Calculated properties

| crystal | space group | functional | compression modulus [GPa] |
|---|---|---|---|
| BeInAlS₄ (beryllium indium aluminum sulfide) | I-4, no. 82 | r2SCAN | 52 |